Computed values

r²SCAN gives Al-site Ge (GeAl) in orthorhombic AlInMn (Fmmm) (x_Ge = 25%) a DOS near E<sub>F</sub> (about ±0.4 eV) of 0.500 states/eV per atom, a spin polarisation of the electronic states near the Fermi level of -17.67 %, a net μ<sub>spin</sub> per cell of 9.137 μ_B and a highest spin moment of any atom of 2.582 μ_B. PET-OMat-S (machine-learned potential) gives a neutral native S interstitial (S<sub>i</sub>) in antifluorite Na<sub>2</sub>S (48-atom supercell, Na-rich conditions) a defect formation energy of 4.05 eV.